First-principles data

crystal	space group	method	result
TiRuO4	P-42_1m, #113	r²SCAN+U	shear modulus 106 GPa; Young's modulus 278 GPa
Ca3TiOS4	Pca21	r2SCAN	volume 22 Å³ per atom